Computed values

At the DFT (r2SCAN) level, rhombohedral Fe6MnCo2 [R-3] shows a bulk elastic modulus of 162 GPa.
At the DFT (r2SCAN) level, Pt substituting for Ni in WNi4 [C2/m] (1 in 24) shows an a of 8.054 angstrom, a lattice parameter b of 3.535 angstrom, a lattice parameter c of 5.706 angstrom, an average distance from the dopant site to its 12 nearest neighbors of 2.587 angstrom and a ΔV_atom/V_atom of 1.652 %.
According to DFT-LDA, a Ta dopant on an In site (6-fold site) in rhombohedral In3Se4 [R-3m] (doped with 16.7% tantalum) has a mean density of states in a window of roughly ±0.4 eV centred on EF of 0.436 states/eV per atom.
At the HISS level, tetragonal CaRuB [P4/nmm] shows a mean density of states in a window of roughly ±0.4 eV centred on EF of 0.326 states/eV per atom.